Calculated properties

Within HSE06, a Si atom (bonded to 3 O at 1.62 to 1.67 Å and 1 Si at 2.48 Å; 1.4 Å from the defect's centre; 4.4 Å into the amorphous SiO2 from the interface) at an O vacancy (charge 0; 5.4 Å into the amorphous SiO2 from the interface) in a stack of heterostructure of SiO<sub>2</sub> on 4H-SiC with (1-100) substrate orientation (remark: one small model of the interface) is found to have an IAO partial charge on Si in the ground state of 1.37 e.
A Si atom (bonded to 1 N at 1.71 Å and 3 Si at 2.30 to 2.39 Å; bonded to the added N; 0.8 Å into the Si from the interface) at a Si dangling bond (backed by three Si, a centre of the Pb family) with added NH2 (charge 0; 0.1 Å into the amorphous SiO2 from the interface) in a stack of structural model 3 of SiO<sub>2</sub> on (001)-oriented Si was studied in HSE06 (remark: one small model of the interface), where its IAO partial charge on Si in the ground state equals 0.43 e.